DFT results

r2SCAN+rVV10 predicts that the band of the symmetric Si-H stretch of SiH3 bonded to Si (one mode per cell) at the reacting site after the step Si2H6(g) → SiH3* + SiH3* (at the two atoms of one dimer (bare Si and bare Ge)) on Si(001)-2×1 with all other surface sites capped by H (cell covering 2.4 square nanometres) (remark: not checked against measurements; this method's intensities are noisy on Si and Ge, and weak ones by twofold or more; the product may have lower forms) has an out-of-plane IR intensity per cell of 12 km/mol.
r2SCAN+rVV10 gives an unsupported ultrathin film of rutile-phase TiO₂ (P42/mnm) consisting of 6 cation planes parallel to (101) (5 adsorbed HF per face in a 2×1 cell (50 Å²)) (remark: not checked against measurements) a mean bond distance from surface O to its 3 nearest-neighbor cations of 1.95 Å, a mean net Bader charge of surface O coordinated to 3 metal atoms of -1.17 e, an average M–OH bond length for surface OH coordinated to 2 cations of 1.99 Å, an average Bader charge of surface OH bonded to 2 cations of -0.58 e, an average Bader charge of surface H₂O not bonded to any cation of 0.06 e and a mean metal–ligand bond length of surface H₂O species attached to 1 metal centre of 2.05 Å.
r2SCAN meta-GGA predicts that the nearest metal to an H on metal at an O vacancy holding two H (charge 0) in amorphous In-Ga-Zn oxide (In:Ga:Zn = 2:1:1) (remark: such values missed their lab check; a learned potential made the glass; some sites include a lasting rearrangement of the glass) has a ⁷¹Ga nuclear quadrupole coupling constant C_Q (mean absolute value, 4 sites with Ga in that position) of 24.0 MHz, a magnitude of the weakest ⁷¹Ga NMR quadrupolar coupling C_Q among 4 such Ga sites of 20.7 MHz, a largest absolute ⁷¹Ga NQCC (C_Q) across 4 sites where that atom is Ga of 32.1 MHz and a std. dev. (1σ) of abs(C_Q) for ⁷¹Ga over 4 sites where the atom is Ga of 5.4 MHz.
HSE06 on r2SCAN geometries predicts that an O atom (bonded to 2 In and 2 Zn; 3.45 Å from the defect) at an O vacancy (charge 0; the missing O was bonded to 1 In, 1 Ga and 2 Zn; nearest metals Zn at 1.8 Å, Ga at 1.9 Å, In at 2.0 Å, Zn at 2.5 Å and Zn at 3.7 Å) in amorphous InGaZnO4 (cooled at 270 K/ps) (remark: such values missed their lab check; a learned potential made the glass; the sign means little, as η is near 1) has a ¹⁷O quadrupolar coupling constant C_Q of 3.44 MHz.
HISS + one-dimensional multiphonon theory with HSE06 coupling gives Si on N's site in β-Si3N4 (P63/m) (on the N site with 3 Si neighbours at a mean 1.73 Å, net spin 1 μB at charge 0 and 0 μB at charge -1, in a metastable form at charge -1) (remark: one charge is never the lowest (negative U); depends on where the coupling is taken; such values missed their lab check badly, and real capture can be far faster) a direct nonradiative multiphonon electron capture cross section at T = 300 K, initial charge state 0 of 1.9e-19 cm².
detailed balance with unit sticking on rev-vdW-DF2 predicts that CH₃Cl adsorbed on the Si-terminated Mo₃Si(110) surface (remark: this method missed its lab check on binding energies) has a log10(k_des/s⁻¹) at 200 °C of 10.3, a log10(k_des/s⁻¹) at 300 °C of 11.1 and a log10(k_des/s⁻¹) at 400 °C of 11.6.
ωB97M(2)//PBE0-D3(BJ) gives the gas-phase reaction AlMe2(dmae) → AlMe2 + dmae (dmae: 2-dimethylaminoethoxo) (remark: not checked against measurements) a bond dissociation enthalpy at 298 K of 580.5 kJ mol⁻¹.
HISS predicts that the molecular O₂ interstitial defect in amorphous InGaO (In/Ga = 3/1) (void-adjacent site where it sits as triplet O₂ in charge state 0, neither O bonded to a metal, EF at the CBM, relative to O₂ gas) (remark: a learned potential made the glass; not checked against measurements, and a related check on crystals missed; without dispersion; one site in one model) has a formation energy in charge state 0 of 1.22 eV, a formation energy in charge state -1 of -0.02 eV and a formation energy in charge state -2 of -0.64 eV.
transition-state theory on r2SCAN+rVV10 predicts that the reaction La-O + H2O → La-OH + H-O of one molecule with one La-O bond in La₂Si₂O₇ with an amorphous structure (one scissile bond of 2.75 Å picked for a low-energy TS, attacked La centre bearing 8 O, departing O bearing 1 Si and 2 La at 92° and 98° to the scissile bond) (remark: not checked against measurements; a learned potential made the glass; other bonds change too; the search is unsure in glasses with a metal; rough, as the saddle's unstable mode wasn't resolved; the attacked bond doesn't fully break; the product is barely a minimum; no tunnelling or back reaction) has a log10(k/s⁻¹) at 400 °C, with the molecule already next to the bond of 12.3, a log10 of the reaction rate per bond in s⁻¹ at 400 °C, in equilibrium with the gas at 1 bar of 10.3, a log10(k/s⁻¹) at 900 °C, with the molecule already next to the bond of 12.6 and a log10 of the reaction rate per bond in s⁻¹ at 900 °C, in equilibrium with the gas at 1 bar of 7.9.
r2SCAN meta-GGA gives S substituting for Ni at the (011) twin boundary in MnP-type NiSi (substituting on the most compressed Ni site, one solute atom per 0.66 nm²) (remark: not checked against measurements) a segregation energy from substitutional solution in the NiSi bulk (negative when the solute is bound) of 0.13 eV.
ωB97X-D3(BJ) gives gaseous SbFBr2⁻ (doublet, anion of: dibromofluoroantimony) a Sb-F internuclear distance of 1.930 Å, a Sb–Br interatomic distance (central atom to ligand) of 2.724 Å, a bromine–antimony–bromine angle of 174 degrees and a Br–Sb–F valence angle of 87 degrees.
PW6B95-D3(BJ)//ωB97X-D3(BJ) predicts that the gas-phase insertion pathway from SiH₂Cl₂ + SiF₂ to SiH₂ClSiClF₂ has a ΔHr(T = 298 K) of -126.8 kJ mol⁻¹.
RPBE//rev-vdW-DF2 predicts that CH₃Br* on the Si-terminated hexagonal MoSi₂(101̄1) surface (remark: the same calculation in rev-vdW-DF2 missed its lab check) has an adsorption energy E_ads (negative = bound) of 0.09 eV and an E_form (ref. CH₄(g), HBr(g), H₂(g)) of 0.93 eV.
detailed balance with unit sticking on rev-vdW-DF2 gives Al(CH₃)₃ on the (111) surface of nickel (remark: this method missed its lab check on binding energies; some starts fell apart, so it may be short-lived) a log10(k_des/s⁻¹) at 200 °C of 2.3, a log10(k_des/s⁻¹) at 300 °C of 4.9 and a log10(k_des/s⁻¹) at 400 °C of 6.8.
r2SCAN+rVV10 predicts that charge-compensated La-doped tetragonal Hf₀.₅Zr₀.₅O₂ (P42/nmc) with La on 6.25% of cation sites and vacancies on 1.56% of O sites (fully relaxed Hf₁₅Zr₁₅La₂O₆₃ supercell, one special quasi-random structure) (remark: this method missed its lab check; the tetragonal cell is distorted, and is tetragonal only on average; the atoms moved further after the cell was relaxed, which leaves some stress) has a mean static relative permittivity at constant strain of 47.2, a minimum principal value of the static relative permittivity tensor at fixed strain of 23.8, a middle principal static relative permittivity at fixed strain of 41.6 and a largest principal static dielectric constant at fixed strain of 76.1.
r2SCAN meta-GGA gives a Siᵢ center in B-Ta₂O₅ (C2/c) a closest silicon–oxygen distance, charge state +4 of 1.74 Å and a closest silicon–oxygen distance, charge state +3 of 1.74 Å.